Computed values

1. HgBe2S3 (P3m1): LDA conduction-band effective mass 0.23 m0
2. AlBN2 (R3m): GLLB-SC conduction-band effective mass 0.45 m0
3. stishovite (SiO2) (P42/mnm): PBE conduction-band effective mass 0.46 m0; vs experiment: SiO2 (amorphous): electron mass 0.5 m_e (film, tunnelling effective mass, thermally grown thin oxide, Fowler-Nordheim tunnelling)
4. zincblende zinc sulphide, (001) biaxial strain, ε∥ = +1.6%, ε⊥ = 0: r²SCAN conduction-band effective mass 0.19 m0; vs experiment: unstrained ZnS (zincblende, F-43m): electron mass 0.34 m_e (average mass at zone centre)
5. CsSnAs (P63mc): LDA conduction-band effective mass 0.42 m0
6. GaB2As2Sb (#119): r²SCAN conduction-band effective mass 0.20 m0
7. cubic boron arsenide, biaxially strained by +0.8% in the (111) plane: BLYP conduction-band effective mass 0.32 m0
8. B3 aluminum phosphide, (001) biaxial strain, ε∥ = +1%, ε⊥ = 0: PBE+D3 (remark: doubtful: the result may have an error that comes from the set-up or the analysis) conduction-band effective mass 0.34 m0
9. lanthanum yttrium oxide (#156), 6 GPa: WC conduction-band effective mass 1.00 m0
10. zincblende aluminum arsenide (#216), 1.5 GPa: r²SCAN conduction-band effective mass 0.31 m0; vs experiment: AlAs (zincblende, F-43m) at ambient pressure: electron mass 0.35 m_e (X minimum)
11. BaAlGeH (#156): BLYP conduction-band effective mass 0.35 m0
12. GaBP2 (#156): r2SCAN+rVV10 conduction-band effective mass 0.30 m0